Calculated properties

gas-phase dissociative ionization e⁻ + SnF(hmds) → Sn(hmds)⁺ + F + 2 e⁻, hmds: bis(trimethylsilyl)amido; ωB97M-V//ωB97X-D3(BJ) (remark: not checked against measurements); 0 K thermochemical limit for the reaction: 11.00 eV
the gas-phase ion-pair formation e⁻ + GeCl3(OSiH3) → GeCl2(OSiH3)⁺ + Cl⁻ + e⁻; CCSD(T)//ωB97X-D3(BJ) (remark: not checked against measurements); 0 K thermochemical limit for the reaction: 8.45 eV
the gas-phase dissociative electron attachment e⁻ + Y(NH2)(NMe2)2 → Y(NMe2)2 + NH2⁻; PBE0-D3(BJ)//ωB97X-D3(BJ) (remark: not checked against measurements); 0 K thermochemical limit for the reaction: 3.45 eV
gas-phase dissociative ionization e⁻ + NbEtCl4 → NbCl4 + C2H5⁺ + 2 e⁻; CCSD(T)//ωB97X-D3(BJ) (remark: not checked against measurements; some of this molecule's thresholds have a large triples correction); 0 K thermochemical limit for the reaction: 9.73 eV
gas-phase dissociative ionization e⁻ + Fe(dmbd)(CO)3 → Fe(CO)3 + dmbd⁺ + 2 e⁻, dmbd: 2,3-dimethylbutadiene; ωB97M-V//ωB97X-D3(BJ) (remark: not checked against measurements; the double hybrid and the other functionals disagree); 0 K thermochemical limit for the reaction: 10.81 eV
gas-phase dissociative ionization e⁻ + SePh2 → SePh + Ph⁺ + 2 e⁻; PBE0-D3(BJ)//ωB97X-D3(BJ) (remark: not checked against measurements); 0 K thermochemical limit for the reaction: 11.25 eV
gas-phase dissociative electron attachment e⁻ + MgCp2(OH2) → MgCp(OH2) + Cp⁻; PBE0-D3(BJ)//ωB97X-D3(BJ) (remark: not checked against measurements); 0 K thermochemical limit for the reaction: 1.50 eV
the gas-phase dissociative ionization e⁻ + SeMe(NEt2) → Se(NEt2) + CH3⁺ + 2 e⁻; CCSD(T)//ωB97X-D3(BJ) (remark: not checked against measurements); 0 K thermochemical limit for the reaction: 12.02 eV
ionizing collision of an electron with a free TaCl4(NiPr2) molecule producing TaCl3(NiPr2) + Cl⁺ + 2e; r²SCAN-D4//ωB97X-D3(BJ) (remark: not checked against measurements); 0 K thermochemical limit for the reaction: 16.79 eV
the gas-phase dissociative electron attachment e⁻ + As(OH)(OiPr)2 → As(OH)(OiPr) + OiPr⁻; ωB97M-V//ωB97X-D3(BJ) (remark: not checked against measurements); 0 K thermochemical limit for the reaction: 1.73 eV
gas-phase dissociative ionization e⁻ + SbMe2(NiPr2) → SbMe(NiPr2)⁺ + CH3 + 2 e⁻; B2GP-PLYP-D3(BJ)//ωB97X-D3(BJ) (remark: not checked against measurements); 0 K thermochemical limit for the reaction: 8.42 eV
gas-phase dissociative ionization e⁻ + PdCp2 → PdCp⁺ + Cp + 2 e⁻; B2GP-PLYP-D3(BJ)//ωB97X-D3(BJ) (remark: not checked against measurements; a ground state's spin is unsure); 0 K thermochemical limit for the reaction: 9.43 eV